- BeC2Nb4 in Cmcm, (130) surface: r²SCAN WF 4.3 eV
- ReRh2Pt2 in C2/m, (21-1) surface: r²SCAN WF 5.3 eV
- ordered FeGa0.2Al0.8 in P4/mmm, (111) surface: r²SCAN WF 4.5 eV
- La3SiSn in Cmmm, (110) surface: r²SCAN WF 2.9 eV
- O2Ti5 in C2/c, (100) surface: r²SCAN WF 3.1 eV
- Mn3Pt in P63/mmc, (0001) surface: r²SCAN WF 4.5 eV
- MnNi3 in I4/mmm, (116) surface: r²SCAN WF 4.5 eV
- ThSc2 in R-3m, (10-14) surface: r²SCAN WF 3.4 eV
- Au3Pd in I4/mmm, (110) surface: r²SCAN WF 5.0 eV
- antiperovskite CTlY3 in Pm-3m, (110) surface: r²SCAN WF 2.3 eV
- Ga2Pd in Fm-3m, (331) surface: r²SCAN WF 4.5 eV
- AlTi2 in P6_3/mmc, (10-12) surface: r²SCAN WF 4.0 eV
- TiCuSi in Pnma, (112) surface: r²SCAN WF 4.5 eV
- RuSn in P2_13, (110) surface: r²SCAN WF 4.8 eV
- B4Ca in P4/mbm, (201) surface: r²SCAN WF 3.1 eV
- GeNTi3 in Cmcm, (130) surface: r²SCAN WF 4.0 eV
- Co2FeY2 in Immm, (001) surface: r²SCAN WF 2.5 eV
- Ni2Sc2Sn in P4/mbm, (100) surface, no spin: r²SCAN WF 3.3 eV
- ZnZr6N3 in P21/m, (30-1) surface: r²SCAN WF 3.9 eV
- NiAgBi2 in P-3m1, (0001) surface, no spin: r2SCAN+rVV10 WF 3.9 eV
- Ge3La2Rh in P6/mmm, (20-21) surface: r²SCAN WF 3.5 eV
- MnNa2S4Ti in P2/m, (20-1) surface: r²SCAN WF 3.6 eV
- As2MgNi4 in P4_2/mnm, (211) surface, no spin: r²SCAN WF 4.6 eV
- TiGe in Pnma, (001) surface: r²SCAN WF 4.1 eV